Simulation summary

We ran r²SCAN on monoclinic Hf3P4Pd4 [Pm] and found that its distance between the nearest palladium and phosphorus atoms is 2.38 Å and its distance between the nearest hafnium and phosphorus atoms is 2.55 Å.
When monoclinic Ge2LaPdSr [C2/m] is calculated with r²SCAN, the (ρλ)_max (worst transport axis) is 45.2 ×10⁻¹⁶ Ω m².
When rhombohedral As2Au3Cs3 [R-3m] is calculated with r²SCAN+rVV10, the m_e* (∥ ab) is 0.51 m_0 and the electron effective mass along c is 0.68 m_0.
We ran HSE on monoclinic calcium closo-dodecaborate [C2/c] and found that its computed smallest direct gap is 6.39 eV and its bandgap calculated with spin–orbit coupling (SOC) is 6.38 eV.
When triclinic C7H17Cl3NOTa [P-1] is calculated with r²SCAN+rVV10, the absolute value of the nuclear quadrupole coupling constant of tantalum is 1795 MHz, the highest-frequency Ta NQR line is 350 MHz, the main component V_zz of the EFG tensor at O is 11.2 ×10²¹ V/m², the oxygen electric field gradient (EFG) asymmetry parameter is 0.11, the absolute value of the nuclear quadrupole coupling constant of oxygen is 6.91 MHz and the highest-frequency O NQR line is 2.07 MHz.
We ran r²SCAN+rVV10 on monoclinic Ag2LaSe4Sn [P2/m] and found that its electronic DOS at the Fermi energy is 0.18 per eV per atom.
We ran r²SCAN on orthorhombic In3Ni2Sr [Cmcm] and found that its main component V_zz of the EFG tensor at Sr is -3.54 ×10²¹ V/m², its strontium electric field gradient (EFG) asymmetry parameter is 0.22, its absolute value of the nuclear quadrupole coupling constant of strontium is 26.1 MHz, its highest-frequency Sr NQR line is 4.33 MHz, its main component V_zz of the EFG tensor at Ni is 1.49 ×10²¹ V/m² and its nickel electric field gradient (EFG) asymmetry parameter is 0.05.
We ran HSE on trigonal CErN2NdO2 [P3m1] (remark: 4f levels left out) and found that its computed smallest direct gap is 5.09 eV.
When (C6H10N2)Cl2 [P-1] is calculated with r²SCAN+rVV10, the C24 is -4.0 GPa, the C25 is 1.9 GPa, the C26 is 6.4 GPa, the C34 is -1.5 GPa, the C35 is 11.5 GPa and the C36 is 3.6 GPa.
When monoclinic Ba2GaZn3 [Cm] is calculated with r²SCAN, the 5p orbital population per Ba atom (occupied states) is 6.0, the occupied Ba 5p band center relative to the Fermi level is -14.06 eV, the 3d orbital population per Zn atom (occupied states) is 10, the occupied Zn 3d band center relative to the Fermi level is -7.29 eV, the 4s orbital population per Ga atom (occupied states) is 1.7 and the occupied Ga 4s band center relative to the Fermi level is -5.89 eV.
We ran r²SCAN on monoclinic C3In3Nb2Ta4 [C2/c] and found that its main component V_zz of the EFG tensor at Nb is 4.12 ×10²¹ V/m², its niobium electric field gradient (EFG) asymmetry parameter is 0.11, its absolute value of the nuclear quadrupole coupling constant of niobium is 31.9 MHz and its highest-frequency Nb NQR line is 5.31 MHz.
We ran r²SCAN on monoclinic Ag4Se4Si [Cm] and found that its average net Bader charge per Ag atom is 0.34 e, its average net Bader charge per Si atom is 2.14 e and its average net Bader charge per Se atom is -0.88 e.
When L12 Tl3U is calculated with r²SCAN, the magnitude of the U spin magnetic moment with spin-orbit coupling is 2.57 μ_B.
We ran r²SCAN on orthorhombic B7ReTb3 [Cmcm] and found that its bare plasma frequency ω_pl is 1.80 eV, its v_F,rms is 2.09 ×10⁵ m/s, its electrical resistivity times electron MFP is 36.2 ×10⁻¹⁶ Ω m², its smallest intraband plasma frequency is 1.54 eV, its highest plasma frequency ω_p in any direction is 2.13 eV and its ρλ along the most favorable axis is 27.5 ×10⁻¹⁶ Ω m².
When monoclinic Cd4HgO5 [C2/m] is calculated with r²SCAN, the intensity reflection coefficient at 450 nm is 23 %, the intensity reflection coefficient at 550 nm is 23 %, the intensity reflection coefficient at 633 nm is 23 % and the intensity reflection coefficient at 650 nm is 23 %.
When tetragonal PPd4 [I4_1/a] is calculated with r²SCAN, the average interband ε₂ between 800 and 2500 nm is 46.
We ran HSE on monoclinic GdCl3·6H2O [P2/c] and found that its computed bandgap is 7.00 eV.
When monoclinic C17H17N3O2S [P2_1] is calculated with r²SCAN+rVV10, the average volume per atom is 10.2 Å³ per atom.
We ran r²SCAN on Pt2AuB [R3m] and found that its bandwidth of hyperbolic dispersion is 0.00 eV and its average interband ε₂ between 800 and 2500 nm is 26.
We ran r²SCAN on monoclinic CoLa8Rh2 [C2/m] and found that its K_0 is 26 GPa.
When Pd2PtAg2Au2 [C2/m] is calculated with r²SCAN, the K_0 is 159 GPa.
We ran r²SCAN on Ba2Ni3As4 [Fmmm] and found that its average net Bader charge per Ba atom is 1.34 e, its average net Bader charge per Ni atom is -0.02 e and its average net Bader charge per As atom is -0.66 e.
We ran r²SCAN on RbP3O8 [P-3] and found that its VB1–VB2 splitting is 0.00 eV.
We ran r²SCAN on orthorhombic Fe3Ga2Ir3 [Pmmm] and found that its N(E_F) with SOC is 0.40 per eV per atom.
When CsBaMnS4 [P21/m] is calculated with r²SCAN+rVV10, the ⟨μ_spin(Mn)⟩ including induced moments is 2 μ_B.
We ran r²SCAN on monoclinic In2Pd3Sr2 [C2/m] and found that its electronic DOS at the Fermi energy is 0.54 per eV per atom.
When tetragonal Bi4LaPd4 [I4/m] is calculated with r²SCAN+rVV10, the intensity reflection coefficient at 450 nm is 49 %, the intensity reflection coefficient at 550 nm is 50 %, the intensity reflection coefficient at 633 nm is 53 % and the intensity reflection coefficient at 650 nm is 53 %.
When tetragonal BaCu2EuF2S2 [P4mm] is calculated with r²SCAN, the main component V_zz of the EFG tensor at Ba is -5.89 ×10²¹ V/m², the barium electric field gradient (EFG) asymmetry parameter is 0.00, the absolute value of the nuclear quadrupole coupling constant of barium is 33.6 MHz, the highest-frequency Ba NQR line is 16.8 MHz, the main component V_zz of the EFG tensor at Eu is 2.00 ×10²¹ V/m² and the europium electric field gradient (EFG) asymmetry parameter is 0.00.
When rhombohedral Ca2Rh9Y [R-3m] is calculated with r²SCAN, the bandwidth of hyperbolic dispersion is 0.00 eV and the average interband ε₂ between 800 and 2500 nm is 60.
We ran HSE on rhombohedral Be2F8HgTl2 [R-3m] and found that its computed smallest direct gap is 3.93 eV, its bandgap calculated with spin–orbit coupling (SOC) is 3.86 eV and its computed smallest same-k valence-to-conduction gap with SOC is 3.92 eV.
We ran r²SCAN on hexagonal Au2LaPt3 [P6/mmm] and found that its distance between the nearest platinum and gold atoms is 2.74 Å and its distance between the nearest lanthanum and gold atoms is 3.18 Å.
We ran r²SCAN on Lu6UO12 [R-3] and found that its m*_DOS (electrons) is 21 m_0, its N_c at 300 K is 2.4e+21 per cm³, its gap to the next-higher conduction band is 0.72 eV, its m_h* is 3.8 m_0, its hole DOS mass m_dh is 15 m_0 and its effective density of states at the valence band edge at 300 K is 1.4e+21 per cm³.